CuAlSiSe4 (I-4), neutral aluminum vacancy, 35-atom cell by PBE => calculated largest spacing between adjacent energy levels near the Fermi level 1.199 eV, calculated ε(lowest unoccupied) − ε(highest occupied) 0.000 eV
Co3Al8 (C2/m), (100) surface plane, 4.0 Å film by r2SCAN => calculated energy band gap 0.00 eV
Sn2S3Se (Pmc21), sheet, 1 layer by PBE+D3(BJ) => cleavage energy 0.32 J m⁻²
Au2O3 (Fdd2), (010) surface plane, 12.8 Å film by HSE06@PBE => electron affinity χ 6.21 eV
Hf3SSe5 (Cm) by PET-OMAD-S+D3(BJ) (machine-learned potential) => atomic volume 22.2 Å3/atom
ordered Sn0.2Si0.8C (R3m), neutral carbon vacancy (site 4 of 5), 40-atom cell by r2SCAN (remark: doubtful: the moment doesn't fit the electron count, so bands are partly filled on this k-mesh) => calculated largest spacing between adjacent energy levels near the Fermi level 0.744 eV, calculated ε(lowest unoccupied) − ε(highest occupied) 0.000 eV
WP (P-6m2) by PBEsol => formation energy per atom -0.50 eV/atom
ordered Ge0.5Si0.5O2 (C222_1), (110) surface plane, 5.0 Å film by LDA => IP 8.70 eV
AlIn2Ga3P6 (Cm) by PET-MAD-S 1.6 (machine-learned potential) => incompressibility 72 GPa
ordered In0.5Al0.5As (R3m) by PBEsol => lattice constant a 4.157 angstrom, cell length c 40.77 angstrom
CaZnF4 (I4_1/a), neutral fluorine vacancy, 24-atom cell, from the pure elements by PBEsol (remark: doubtful: it includes the strain energy of another functional's geometry) => defect formation enthalpy ΔHf 5.47 eV
CrB-type NiB, neutral hydrogen in an interstitial position, 24-atom cell, B-rich by PBE (remark: doubtful: it includes the strain energy of another functional's geometry) => defect formation enthalpy ΔHf 1.72 eV